{"formula": "PbGa2O4", "sg": "Ama2", "xc": "r²SCAN", "calculated density [g/cm3]": 6.43, "energy above the lowest-energy combination of other phases [meV atom⁻¹]": 1, "E_coh [eV per atom]": 4.68}
{"formula": "beta-tellurium monoiodide", "xc": "r²SCAN+rVV10", "calculated density [g/cm3]": 5.39, "energy above the lowest-energy combination of other phases [meV atom⁻¹]": 7, "E_coh [eV per atom]": 2.06, "lab value": "density 5.56 g/cm³ (β, single crystal, X-ray density, X-ray diffraction)"}
{"formula": "sodium tetrafluoroaurate (NaAuF4)", "sg": "P4/mbm", "xc": "r²SCAN", "calculated density [g/cm3]": 5.87, "energy above the lowest-energy combination of other phases [meV atom⁻¹]": 18, "E_coh [eV per atom]": 3.23, "lab value": "NaAuF4 (KBrF4 type, I4/mcm): density 5.88 g/cm³ (powder, X-ray density)"}
{"formula": "NaPdCd2", "sg": "Cmcm", "xc": "r²SCAN", "calculated density [g/cm3]": 6.86, "E_coh [eV per atom]": 2.09, "total DOS at the Fermi energy [per eV per atom]": 0.297}
{"formula": "orthorhombic sodium fluoroborate", "xc": "r²SCAN", "calculated density [g/cm3]": 2.62, "energy above the lowest-energy combination of other phases [meV atom⁻¹]": -196, "E_coh [eV per atom]": 4.98, "lab value": "density 2.4 g/cm³ (ferruccite)"}
{"formula": "PbTi(BO3)2", "sg": "R-3", "xc": "r²SCAN", "calculated density [g/cm3]": 5.42, "energy above the lowest-energy combination of other phases [meV atom⁻¹]": 12, "E_coh [eV per atom]": 6.27}
{"formula": "Na3Hg", "sg": "Fm-3m", "xc": "r²SCAN", "calculated density [g/cm3]": 4.05, "energy above the lowest-energy combination of other phases [meV atom⁻¹]": 19, "E_coh [eV per atom]": 1.05, "total DOS at the Fermi energy [per eV per atom]": 0.42, "lab value": "Na3Hg (α, Na3As type, P63/mmc): density 3.56 g/cm³ (307 K, X-ray density from lattice parameters)"}
{"formula": "LiYSe2", "sg": "R3m", "xc": "r²SCAN+rVV10", "calculated density [g/cm3]": 4.32, "energy above the lowest-energy combination of other phases [meV atom⁻¹]": 29, "E_coh [eV per atom]": 4.78}
{"formula": "Na2CdZnF6", "sg": "R-3", "xc": "r²SCAN", "calculated density [g/cm3]": 4.15, "E_coh [eV per atom]": 3.69}
{"formula": "Ti3Sn", "sg": "Pm-3n", "case": "no spin", "xc": "r²SCAN", "calculated density [g/cm3]": 6.10, "E_coh [eV per atom]": 4.64, "total DOS at the Fermi energy [per eV per atom]": 1.684, "lab value": "Ti3Sn (P63/mmc): density 6 g/cm³"}
{"formula": "NaLi3Bi2", "sg": "P63/mmc", "xc": "r²SCAN", "calculated density [g/cm3]": 5.48, "energy above the lowest-energy combination of other phases [meV atom⁻¹]": 47, "E_coh [eV per atom]": 2.23, "total DOS at the Fermi energy [per eV per atom]": 0.20}
{"formula": "Na2Ti2As2H", "sg": "I4/mmm", "xc": "r²SCAN+rVV10", "calculated density [g/cm3]": 4.00, "energy above the lowest-energy combination of other phases [meV atom⁻¹]": -2, "E_coh [eV per atom]": 3.72, "total DOS at the Fermi energy [per eV per atom]": 0.28}
{"formula": "sodium antimonate (NaSbO3)", "sg": "Fd-3m", "xc": "r²SCAN", "calculated density [g/cm3]": 4.74, "energy above the lowest-energy combination of other phases [meV atom⁻¹]": 40, "E_coh [eV per atom]": 4.18, "lab value": "NaSbO3 (brizziite, R-3): density 4.95 g/cm³ (calculated from X-ray cell)"}
{"formula": "AgLuTe2", "sg": "P3m1", "xc": "r²SCAN", "calculated density [g/cm3]": 7.22, "energy above the lowest-energy combination of other phases [meV atom⁻¹]": 25, "E_coh [eV per atom]": 3.92, "lab value": "density 8.06 g/cm³ (trigonal, CuScS2 type, X-ray)"}
{"formula": "K2TiSi4O11", "sg": "I4", "xc": "r²SCAN", "calculated density [g/cm3]": 2.77, "energy above the lowest-energy combination of other phases [meV atom⁻¹]": 8, "E_coh [eV per atom]": 6.10}
{"formula": "BaGa2As2O7", "sg": "R-3", "xc": "r²SCAN+rVV10", "calculated density [g/cm3]": 4.37, "energy above the lowest-energy combination of other phases [meV atom⁻¹]": 27, "E_coh [eV per atom]": 4.91}
{"formula": "Th2PbSb", "sg": "R-3m", "xc": "r²SCAN+rVV10", "calculated density [g/cm3]": 10.02, "energy above the lowest-energy combination of other phases [meV atom⁻¹]": 7, "E_coh [eV per atom]": 5.43, "total DOS at the Fermi energy [per eV per atom]": 0.54}
{"formula": "SrAl2H2", "sg": "P-3m1", "xc": "PBEsol", "calculated density [g/cm3]": 2.99, "total DOS at the Fermi energy [per eV per atom]": 0.06}
{"formula": "LaCoBe2", "sg": "R-3m", "xc": "PBEsol", "calculated density [g/cm3]": 5.83, "total DOS at the Fermi energy [per eV per atom]": 0.81}
{"formula": "SrSbIF5", "sg": "P21/c", "xc": "r²SCAN+rVV10", "calculated density [g/cm3]": 4.59, "E_coh [eV per atom]": 4.17}
{"formula": "copper germanium sulfide (Cu2GeS3)", "sg": "Cmc2_1", "xc": "r²SCAN", "calculated density [g/cm3]": 4.48, "energy above the lowest-energy combination of other phases [meV atom⁻¹]": 16, "E_coh [eV per atom]": 3.82, "lab value": "Cu2GeS3 (α, tetragonal): density 4.46 g/cm³ (experimental)"}
{"formula": "AlB2-type zirconium diboride", "xc": "r²SCAN", "calculated density [g/cm3]": 6.07, "energy above the lowest-energy combination of other phases [meV atom⁻¹]": -279, "E_coh [eV per atom]": 7.07, "total DOS at the Fermi energy [per eV per atom]": 0.09, "lab value": "density 6.09 g/cm³ (AlB2 type, X-ray density), cohesive energy 6.9983 eV per atom (derived from the formation enthalpy)"}
{"formula": "SbAsO3", "sg": "P2_1", "xc": "rev-vdW-DF2", "calculated density [g/cm3]": 4.80, "energy above the lowest-energy combination of other phases [meV atom⁻¹]": 27}
{"formula": "Na2SrO2", "sg": "P-3m1", "xc": "r²SCAN+rVV10", "calculated density [g/cm3]": 3.70, "energy above the lowest-energy combination of other phases [meV atom⁻¹]": 17, "E_coh [eV per atom]": 4.01}
{"formula": "Pd2BeSi", "sg": "Fm-3m", "xc": "r²SCAN", "calculated density [g/cm3]": 8.33, "energy above the lowest-energy combination of other phases [meV atom⁻¹]": 97, "E_coh [eV per atom]": 4.63, "total DOS at the Fermi energy [per eV per atom]": 0.32}
{"formula": "NaLi(BF4)2", "sg": "Pmma", "xc": "r²SCAN", "calculated density [g/cm3]": 2.45, "energy above the lowest-energy combination of other phases [meV atom⁻¹]": 14, "E_coh [eV per atom]": 5.00}
{"formula": "CrP2H", "sg": "R-3m", "xc": "r²SCAN+rVV10", "calculated density [g/cm3]": 3.65, "energy above the lowest-energy combination of other phases [meV atom⁻¹]": 142, "E_coh [eV per atom]": 3.49}
{"formula": "Ta4NiBe", "sg": "P4/mcc", "xc": "r²SCAN", "calculated density [g/cm3]": 14.51, "energy above the lowest-energy combination of other phases [meV atom⁻¹]": 12, "E_coh [eV per atom]": 6.92, "total DOS at the Fermi energy [per eV per atom]": 0.75}
{"formula": "Ca2InTa3O10", "sg": "P4/mmm", "xc": "r²SCAN", "calculated density [g/cm3]": 6.53, "energy above the lowest-energy combination of other phases [meV atom⁻¹]": 126, "E_coh [eV per atom]": 6.64}
{"formula": "KLaSe2", "sg": "R-3m", "xc": "r²SCAN+rVV10", "calculated density [g/cm3]": 4.38, "energy above the lowest-energy combination of other phases [meV atom⁻¹]": -104, "E_coh [eV per atom]": 4.74}
{"formula": "Ba3La2Ge3", "sg": "P6_3/mcm", "xc": "PBE", "calculated density [g/cm3]": 5.34, "energy above the lowest-energy combination of other phases [meV atom⁻¹]": 123, "E_coh [eV per atom]": 3.69, "total DOS at the Fermi energy [per eV per atom]": 0.37}
{"formula": "Li2BeSe2", "sg": "P2/m", "xc": "r²SCAN+rVV10", "calculated density [g/cm3]": 3.55, "E_coh [eV per atom]": 3.67}